DFT results

compound & space group & theory & phonon free energy at 50 K [meV per atom] & phonon free energy at 100 K [meV per atom] & phonon free energy at 200 K [meV per atom] & phonon free energy at 298 K [meV per atom] & phonon free energy at 600 K [meV per atom] & phonon free energy at 1000 K [meV per atom] \\
\hline
Sr2AgRuO6 & R3, no. 146 & r2SCAN & 50 & 47 & 33 & 10 & -99 & -302 \\
Ba2MgSnS5 & Cmc21 & r²SCAN+rVV10 & 32 & 28 & 8 & -22 & -158 & -397 \\
Mg2MnN2 & C2/m & r2SCAN & 69 & 68 & 61 & 47 & -32 & -191 \\
AgZnGaTe3 & Cm & r²SCAN+rVV10 & 21 & 13 & -15 & -55 & -221 & -500 \\